DFT results

Q: What does r²SCAN+rVV10//rev-vdW-DF2 give for CH₃CH₂I* → C₂H₅* + I* on ethylbenzene-precovered Mo(110) (1.7 molecules/nm²) (1.75 nm² cell, PhEt: ethylbenzene) (remark: the same calculation in rev-vdW-DF2 missed its lab check on clean surfaces' barriers; a structure isn't fully relaxed; the search may have missed a lower arrangement of the layer)?
A: The intrinsic activation energy of the surface step, from the adsorbed reactant is 0.09 eV and the reverse barrier height, E_b,rev, from products at infinite separation on the surface is 2.38 eV.

Q: What does rev-vdW-DF2 give for the decomposition of surface-bound SiHSiH to 2 surface-bound SiH fragments on the Rh(100) facet (remark: this method missed its lab check; an adsorbate has partly split)?
A: The intrinsic activation energy of the surface step, from the adsorbed reactant is 1.12 eV.

Task: estimate the r²SCAN+rVV10//rev-vdW-DF2 result for the reaction RuCl2(CO)3* → RuCl2(CO)2* + CO* on Al/Ru-terminated RuAl(110) (remark: the same calculation in rev-vdW-DF2 missed its lab check; the barrier may be too low, as DFT didn't follow the whole path; it probably has a faster way to split; the slab's lower magnetic state isn't used).
Answer: intrinsic activation energy of the surface step, from the adsorbed reactant 0.33 eV and TS energy vs. gas-phase reactant -5.22 eV

Q: What does optB88-vdW//rev-vdW-DF2 give for the reaction CH₃OH* → CH₃* + OH* on Ir(211) precovered with 1.6 acac per nm² (1.82 nm² cell, acac: acetylacetonate) (remark: the same calculation in rev-vdW-DF2 missed its lab check on clean surfaces' barriers; the layer has a lower arrangement that the search missed; the barrier may be too high, as the path starts above the reactants' lowest state; the search may have missed a lower arrangement of the layer)?
A: The intrinsic activation energy of the surface step, from the adsorbed reactant is 1.79 eV, the reverse barrier height, E_b,rev, from products at infinite separation on the surface is 2.58 eV and the TS energy vs. gas-phase reactant is 0.68 eV.

Task: estimate the optB88-vdW//rev-vdW-DF2 result for the reaction MoH2(cyclo[CCHCHCHCH])(Cp)* → MoH2(Cp)* + cyclo[CCHCHCHCH]* on Mo/Si-terminated tetragonal MoSi2(110) (remark: the same calculation in rev-vdW-DF2 missed its lab check; an adsorbate's ring lies on the surface, and has nearly left its metal).
Answer: intrinsic activation energy of the surface step, from the adsorbed reactant 1.59 eV

Q: What does RPBE//rev-vdW-DF2 give for SiH₃CH₃* dissociation into SiH₂CH₃* and H* on Si-terminated C54 TiSi₂(111) with 8.8 Si adatoms per nm² (cell cross-section 1.36 nm^2) (remark: the reactant is unbound in this method, so this means little)?
A: The intrinsic activation energy of the surface step, from the adsorbed reactant is 0.98 eV.

Task: estimate the RPBE//rev-vdW-DF2 result for the reaction CH3CH2OH* → CH3CH2O* + H* on Ru(0001) precovered with 2.9 tmm per nm² (1.02 nm² cell, tmm: trimethylenemethane).
Answer: intrinsic activation energy of the surface step, from the adsorbed reactant 1.64 eV, reverse barrier height, E_b,rev, from products at infinite separation on the surface 0.94 eV and TS energy vs. gas-phase reactant 1.72 eV

Q: What does rev-vdW-DF2 give for the reaction Ni(CH3N(CH3)CH2C(CH3)O)(dmap)* → Ni(dmap)* + CH3N(CH3)CH2C(CH3)O* on Ni/Si-terminated NiSi(010) (axes b < a < c) (dmap: 1-dimethylamino-2-propoxide) (remark: this method missed its lab check; the saddle has no imaginary mode on a rigid slab; the surface itself rearranges; an earlier saddle may be higher)?
A: The intrinsic activation energy of the surface step, from the adsorbed reactant is 0.38 eV.